DFT results

AsP3Se6 (Cm) by r²SCAN+D3(BJ) (remark: doubtful: the cell and its end members may not have kept one structure) → mixing energy relative to P2Se3 and As2Se3 in the C2/m structure 5.503 meV atom⁻¹
AsPSe3 (C2/m) by LDA (remark: doubtful: it includes the strain energy of another functional's geometry) → mixing energy relative to P2Se3 and As2Se3 in the C2/m structure -0.417 meV atom⁻¹